Hf$_{0.75}$Zr$_{0.25}$Se$_{3}$ (#11), disordered solid solution
functional: r2SCAN+rVV10
mean nearest neighbour distances (Hf–Se): 2.76 Å
mean nearest neighbour distances (Zr–Se): 2.78 Å

Hg2ZnTe3 (Cc), interstitial Hg, in the growth that favours it most
functional: r2SCAN+rVV10 with HSE06 band edges
remark: further charges may be stable
formation energy with Fermi level at valence band top (charge +2): 0.59 eV
formation energy with Fermi level at valence band top (charge +1): 1.24 eV
formation energy with Fermi level at valence band top (charge 0): 1.89 eV

monoclinic HfO$_{2}$, Al-Y pair ($\mathrm{Al_{Hf}}$–$\mathrm{Y_{Hf}}$)
functional: HSE06
binding energy (positive if they attract) (Al_Hf(-1) + Y_Hf(-1) → Al_Hf–Y_Hf(-2)): 0.08 eV

YRh$_{2}$GeSi (#107), (101) surface plane, Rh termination above Si
functional: r2SCAN
work function: 4.81 eV

Ca$_{4}$(CN$_{2}$)N$_{2}$ (#62), (101) surface plane, Ca termination above N, N (out of CN), Ca, C (out of CN) and N
functional: r2SCAN
surface energy: 0.82 J/m²

Cu$_{2}$ZnSnSe$_{3}$S (#1), H at an interstitial site, in the growth environment that most promotes this defect
functional: r2SCAN with HSE06 band edges
formation energy with Fermi level in mid gap: 1.47 eV

xenotime YPO$_{4}$, O monovacancy
functional: r2SCAN with HSE06 band edges
remark: further charges may be stable
emission width at 300 K (electron capture at charge +2): 0.97 eV

indium gallium zinc oxide InGaZnO$_{4}$ (#10), Mg-W pair ($\mathrm{Mg_{Zn}}$–$\mathrm{W_{In}}$), ordered alloy
functional: HSE06
binding energy (positive if they attract) (Fermi level at the conduction band's bottom): 0.01 eV
binding energy (positive if they attract) (between neutral defects): 0.01 eV

L21 Co$_{2}$ZnGe, (111) surface plane, half a plane of Zn termination above Co
functional: r2SCAN
tensile surface stress averaged over directions: 1.9 N/m

Hf4N (Pm-3m), (111) surface, ending in 4 Hf over N and, on the other side, ending in N over 4 Hf
functional: r2SCAN
mean surface energy: 2.07 J/m²
mean tensile surface stress averaged over directions: -1.0 N/m

BaFe$_{2}$(SeO$_{3}$)$_{4}$ (#13), (10$\bar{2}$) surface plane, half a plane of Fe termination above Se
functional: r2SCAN+U
outer atoms move out from slab middle (Fe): -1.73 Å

Cu$_{2}$HgGeTe$_{2}$Se$_{2}$ (#5), Fe substituting for Cu
functional: r2SCAN+rVV10 with HSE06 band edges
remark: further charges may be stable
unpaired electrons (charge +1): 4

cesium rubidium bismuth fluoride Cs$_{2}$RbBiF$_{6}$ (#225), (110) surface plane, 2 F termination above Cs$_{2}$RbBiF$_{2}$, from the bulk band edges
functional: r2SCAN
ionization energy: 5.67 eV

KCaF3 (Pnma), interstitial F, in the growth that favours it most
functional: r2SCAN with HSE06 band edges
formation energy with Fermi level at valence band top (charge +1): 0.45 eV
formation energy with Fermi level at valence band top (charge 0): 1.30 eV
formation energy with Fermi level at valence band top (charge -1): 3.85 eV

indium ruthenium oxide InRu$_{2}$O$_{6}$ (#164), (10$\bar{1}$0) surface plane, half a plane of O termination above half a plane of O, half a plane of InRu$_{2}$, half a plane of O, half a plane of O and 2 O
functional: r2SCAN
tensile surface stress averaged over directions: 0.5 N/m

MnRu intermetallic (#221), (110) surface plane, MnRu termination above MnRu
functional: r2SCAN
work function: 4.40 eV

suredaite (PbSnS$_{3}$), (101) surface plane, Pb termination above half a plane of S, S, PbS and Sn, from the bulk band edges
functional: HSE06
ionization energy: 4.76 eV

ZrCr$_{2}$ intermetallic (#63), (110) surface plane, Zr$_{2}$Cr termination above 2 Cr
functional: r2SCAN
surface energy: 1.90 J/m²

BiCuOSe (P4/nmm), Mg on Cu's site
functional: HSE06
transition level above valence band (+1/0): 1.13 eV
transition level below conduction band (+1/0): 0.00 eV

SrAl$_{2}$GeO$_{6}$ (#15), Ga substituting for Ge
functional: HSE06
remark: further charges may be stable
transition level above valence band (0/-1): 1.18 eV
transition level below conduction band (0/-1): 4.43 eV

strontium calcium phosphide SrCa$_{4}$P$_{8}$ (#12), Ge substituting for P, Wyckoff position 4i (0.45, 0, 0.34), at the chemical potential limit that most favours the defect
functional: r2SCAN with HSE06 band edges
remark: further charges may be stable
formation energy with Fermi level in mid gap: 0.18 eV

GaRhF6 (R-3), (01-12) surface, ending in F over 2 F, from the bulk band edges
functional: HSE06
ionization energy: 10.44 eV

GaAl(BO$_{3}$)$_{2}$ (#148), (10$\bar{1}$4) surface plane, 2 O termination above GaAlB$_{2}$O$_{2}$, from the bulk band edges
functional: HSE06
ionization energy: 9.27 eV

K4GeSe4 (P-43n), Se on Ge's site, site 2a at 0 0 0
functional: r2SCAN+rVV10 with HSE06 band edges
transition level above valence band (+1/0): 0.67 eV
transition level below conduction band (+1/0): 2.56 eV
transition level above valence band (0/-1): 2.34 eV
transition level below conduction band (0/-1): 0.89 eV
transition level above valence band (-1/-2): 2.68 eV
transition level below conduction band (-1/-2): 0.56 eV